DFT results

When the band of the bend of GeH bonded to three Ge (6 modes per cell) at the reacting site before the step Ge-H* + MoO2Cl2 → Ge-MoO2Cl* + HCl on H–Ge(100)(2×1) with one Ge–H bond per dimer atom (simulation cell of 1.3 nm²) is calculated with PBEsol (remark: not checked against measurements), the integrated IR absorption intensity per cell, polarised along the surface normal is 0.5 km/mol. When an O atom (bonded to 2 In and 1 Ga at 1.90 to 2.42 Å) in InGaZnO₄ (amorphous, quench rate = 270 K/ps) (pristine structure from quench run 3) is calculated with r2SCAN (remark: such values missed their lab check; a learned potential made the glass; the sign means little, as η is near 1), the ¹⁷O quadrupolar coupling constant C_Q is -3.93 MHz and the asymmetry parameter of the nuclear quadrupole interaction is 0.99. We ran optB88-vdW//r2SCAN+rVV10 on the reaction O-H* + Ru(PhEt)(Et-chd) → O-Ru(Et-chd)(PhEt·H)* (Ru(PhEt)(Et-chd) = (1-ethyl-1,4-cyclohexadiene)(ethylbenzene)ruthenium) on amorphous Ta₂O₅ surface bearing 4.7 OH groups per nm² (supercell area of 1.27 nm²) (remark: r2SCAN+rVV10 missed its lab check on barriers; a lower path may exist; one patch of a glass that a learned potential made; the slab has a lower form) and found that its Ea from the adsorbed state is 1.05 eV and its TS energy relative to separated reactants is -0.61 eV. When Ruddlesden-Popper Sr₄Ti₃O₁₀ with Sr-site Ca substitution (x = 4/2 per formula unit) (lowest arrangement found, stress-free, space group Aea2, the ideal Ruddlesden-Popper cell's axes a ≤ b) is calculated with PBEsol (remark: the same calculation in PBEsol on the r2SCAN+rVV10 structure missed its lab check; the Ruddlesden-Popper cell can't hold tilts that may lower it), the electronic contribution to the permittivity along a is 5.63, the ion-clamped dielectric constant along b is 5.63 and the optical dielectric constant along the c axis is 5.49.